DFT-r2SCAN gives orthorhombic Ac2PtZn3 (No. 25) an electrons per atom (filled shells, Zn 3d) of 9.9 and a band centre from the Fermi level (filled shells, Zn 3d) of -7.45 eV. DFT-r2SCAN gives trigonal Li3CeBi2 (No. 164) an electrons per atom (filled shells, Ce 5d) of 1.9, an electrons per atom (filled shells, Ce 4f) of 1.2, a band centre from the valence band top (filled shells, Ce 4f) of -0.21 eV, an electrons per atom (filled shells, Bi 6s) of 1.7, a band centre from the valence band top (filled shells, Bi 6s) of -10.38 eV and an electrons per atom (filled shells, Bi 6p) of 4.3. r2SCAN+rVV10 gives monoclinic BaAs2S4 (No. 9) an electrons per atom (filled shells, Ba 5p) of 6.0, a band centre from the valence band top (filled shells, Ba 5p) of -12.26 eV, an electrons per atom (filled shells, As 4s) of 1.8, a band centre from the valence band top (filled shells, As 4s) of -10.14 eV, an electrons per atom (filled shells, As 4p) of 2.7 and an electrons per atom (filled shells, S 3p) of 4.7. r2SCAN+U gives monoclinic MnFeNb4O12 (No. 4) an electrons per atom (filled shells, O 2p) of 4.9 and a band centre from the valence band top (filled shells, O 2p) of -4.17 eV.